Calculated properties

compound & space group & theory & result \\
\hline
Ba2P & I4/mmm & GGA-PBEsol & near-Fermi-level density of states (DOS, window half-width ≈ 0.2 eV) 0.564 states/eV per atom; VRH shear modulus G 17.30 GPa; VRH Young's modulus 43.84 GPa; elastic modulus C11 56.69 GPa; elastic modulus C12 5.58 GPa; elastic modulus C13 21.81 GPa \\
w-BN & P6_3mc & PET-OMat-S (machine-learned potential) & min. optical phonon freq. at Γ (imag. as negative) 456.2 cm^-1 \\
Al2O6SnZn & P-3m1 & HSE06+D3(BJ) & calculated E_gap 0.63 eV \\
AuCu2Sn & P3m1 & r²SCAN & heat of formation 0.27 eV per atom \\